diamond-cubic Ge in Fd$\bar{3}$m, nearest-neighbor $\mathrm{V_{Ge}}$–$\mathrm{Ga_{Ge}}$ pair, at the measured lattice, charge -2, spin 1/2, about Cs symmetry, nucleus: Ge with 4 Ge at 2.45 Å, 4.29 Å from the atom with the most spin, mean of 2 alike
functional: HSE06
remark: probably depends on the cell's size; sensitive to the k-mesh; the isotropic part lacks core polarization
⁷³Ge Fermi contact hyperfine interaction: -4.04 MHz
⁷³Ge anisotropic hf coupling A$_{aniso}$ (A∥ = A$_{iso}$ + 2A_aniso): -1.14 MHz

rutile GeO$_2$ in P4$_2$/mnm, $\mathrm{W_{Ge}}$, charge +1, spin 1/2, about D2h symmetry, nucleus: Ge with 6 O at 1.87 to 1.94 Å, 3.47 Å from the atom with the most spin, mean of 4 alike
functional: r2SCAN on HSE06 geometries
remark: the isotropic part lacks core polarization
⁷³Ge Fermi contact hyperfine interaction: -13.5 MHz
⁷³Ge anisotropic hf coupling A$_{aniso}$ (A∥ = A$_{iso}$ + 2A_aniso): -0.42 MHz